DFT results

amorphous phase of CaSi, melt-quench model, fixed atomic positions by PBEsol + Kubo-Greenwood (remark: the same calculation in r2SCAN missed its lab check on glasses; the true value may be far higher, owing to localization; it may even be an insulator; a learned potential made the glass) -> residual electrical resistivity 908 μΩ-cm
the gas-phase reaction Ta(OEt)5 → Ta(OH)(OEt)4 + C2H4 by PBE0-D3(BJ) (remark: not checked against measurements) -> one-step enthalpic barrier at 298 K 254.2 kJ mol⁻¹, entropy of activation at 298 K and 1 bar (one step) 1 J/(mol K)
Si(110) with each topmost Si atom capped by a single H, band of the Si-H stretch of SiH bonded to three Si (the lower in wavenumber of 2 such; one mode per cell) at the reacting site after the step Si-H* + SiMe3(NMe2) → Si-SiMe3* + HNMe2, supercell cross-section 1.3 nm² by DFT-PBEsol (remark: not checked against measurements; the product may have lower forms; rough, from few k-points) -> integrated IR absorption intensity per cell, summed over both in-plane polarisations 62 km/mol
gaseous CO2, name: carbon dioxide by CCSD(T)//ωB97X-D3(BJ) -> vertical IP 13.85 eV, adiabatic ionisation potential (AIP) 13.73 eV
Hf(NEt2)4 adsorbed on amorphous SiO2 with 2.1 OSiMe3 and 2.1 OH per nm², coverage 0.69 per nm², intact by RPBE-D3//r2SCAN+rVV10 (remark: not checked against measurements; one small patch, and a learned potential made the glass; the surface is metastable, as it has a lower form) -> E_ads (negative for stable adsorption) -0.93 eV
free-standing pentagonal PdSe₂ ML with Y on one Pd site by r2SCAN+rVV10 (remark: such values missed their lab check) -> (0/+1) charge transition level above the VBM 0.49 eV, donor ionization energy (0/+1) 1.12 eV, defect level ε(+1/0) with respect to the vacuum level -5.12 eV, acceptor ionization energy (-1/0) 1.02 eV, (-1/0) charge transition level below the CBM 0.59 eV, defect level ε(0/-1) with respect to the vacuum level -4.59 eV
gas-phase ion-pair formation e⁻ + RhCp(CO)(CNMe) → Rh(CO)(CNMe)⁺ + Cp⁻ + e⁻, CNMe: methyl isocyanide by B2GP-PLYP-D3(BJ)//ωB97X-D3(BJ) (remark: not checked against measurements; a ground state's spin is unsure) -> 0 K thermochemical limit for the reaction 9.00 eV
gaseous HfCl2I, name: dichloroiodohafnium by ωB97X-D3(BJ) -> vibrational zero-point energy 0.073 eV